Simulation summary

PBE+U gives Hf1 S4 V1 [P2$_1$/m, #11] a largest spin moment on one atom of 1.378 μB. r²SCAN predicts that C2 Si1 Ti1 [P3m1, #156] (P3m1 atomic arrangement with 38% mixed pairs) (remark: doubtful: it includes the strain energy of another functional's geometry) has an energy of formation of -0.26 eV per atom. GGA-PBEsol predicts that a sheet of ordered Ge$_2$PBr$_{0.5}$Cl$_{0.5}$ (+3% in-plane uniaxial strain perpendicular to the shortest lattice vector) has a transverse strain in the plane of -0.381 %. PET-OMAD-S (machine-learned potential) predicts that Al2 N1 P1 [R3m, #160] (remark: without LO-TO splitting) has a top optical phonon of 647 cm⁻¹. SevenNet-l3i5 (machine-learned potential) gives ordered Hf$_{0.75}$Zr$_{0.25}$N [Pm$\bar{3}$m, #221] a shear modulus (Hill average) of 119.8 GPa, a Young's modulus (Hill average) of 311.3 GPa, an elastic constant C11 of 491.8 GPa, an elastic constant C12 of 141.5 GPa, an elastic constant C44 of 92.54 GPa and a Poisson's ratio (Hill average) of 0.299. GGA-PBEsol gives Al1 In2 P3 [I$\bar{4}$m2, #119] (lattice fixed to that of In$_2$AlAs$_3$) a mean distance to the nearest neighbour of 2.553 Å and a mean distance from the P site to its 4 nearest neighbours of 2.577 Å. GGA-PBEsol predicts that MgAg2Cd [Fm-3m] has a bulk modulus of 86 GPa. GGA-PBE predicts that S5 Ta1 V1 [Pm, #6] has a density of states within about 0.2 eV of the Fermi level of 0.444 states/eV per atom. GGA-PBE gives Ni2AuIn3 [Cmmm] (+1% uniaxial strain along [010]) a longest distance from Au to its first shell of neighbours of 2.877 Å and a mean transverse strain of -0.306 %. GGA-PBE gives ordered Mg$_{0.5}$Cd$_{0.5}$SnS$_2$ [Cmmm, #65] a volume of 22.3 Å³ per atom. r²SCAN predicts that Nb1 O6 Sr2 Ti1 [I4/m, #87] has a density of states within about 0.2 eV of the Fermi level of 0.219 states/eV per atom. GGA-PBEsol gives Au1 K1 S1 [Cmcm, #63] (-2.4% [001] uniaxial strain) (remark: without LO-TO splitting) a top optical phonon of 332 cm⁻¹.